DFT results

Compound & Symmetry & Case & lab value & Theory & Theoretical band gap Eg [eV] \\
\hline
triclinic HgAg2GeSOTe2 & P1 & +1% biaxial strain in the (001) plane & - & HSE06 hybrid DFT & 0.3 \\
monoclinic Ga4NAs3 & Cm & at 5 GPa & - & DFT-LDA & 0.0 \\
hexagonal AlZn2Pd & P6_3/mmc & - & - & HSE06 hybrid DFT & 0.0 \\
hexagonal zinc monosulfide & P6_3mc & +2.25% uniaxial strain along [1-100] & unstrained ZnS (phase not stated): band gap = 3.6 eV (300 K) & SOGGA11 & 2.0 \\